r2SCAN gives the (001) surface of LaY7O12 (space group C2/c) (ending in Y4O6 over O and, on the other side, ending in O over YO, O and LaY) a surface energy γ̄ (mean of top and bottom surfaces) of 1.25 J/m², an energy of filled surface states above the top of the valence band of 0.28 eV, an E$_{CBM}$ − E$_{SS}$ (lowest unoccupied surface state) of 0.78 eV and a mean tensile surface stress τ (in-plane average) of 0.3 N/m.
r2SCAN predicts that the (0001) surface of LaScGa2Al2 (space group P-3m1) (ending in GaAl over Sc and, on the other side, ending in La over GaAl) has a surface energy γ̄ (mean of top and bottom surfaces) of 1.03 J/m² and a mean tensile surface stress τ (in-plane average) of 1.2 N/m.